* 2H-Si, +3% biaxial strain parallel to (0001): PBEsol a 3.939 Å, unit cell dimension c 6.262 Å, density ρ 2.217 g/cm³, mean nearest-neighbor separation 2.373 Å, shortest Si–neighbor distance in the first coordination shell 2.373 Å, longest Si–X distance (X = first-shell neighbor) 2.397 Å; vs lab value: unstrained Si (Fd-3m): density 2.33 g/cm³ (bulk); unstrained Si (δ, hP4, P63/mmc): a = 3.8, c = 6.28 Å (metastable, decompressed from β-Si)
* Ga2SeS, sheet, -1% uniaxial strain along a shortest lattice vector: PW91 calculated band gap 2.05 eV
* KCsClI (P4/mmm), at 1 GPa: PBEsol relative change in volume ΔV/V0 -6.728 %
* BeZn2SSe2 (P3m1): PBEsol elastic stiffness constant C13 43.03 GPa, elastic stiffness constant C33 147.5 GPa, elastic stiffness constant C44 30.55 GPa, Poisson's ratio (Voigt–Reuss–Hill average) 0.298, longitudinal sound speed in the polycrystalline material 5.012 km s⁻¹, polycrystalline shear wave velocity 2.689 km s⁻¹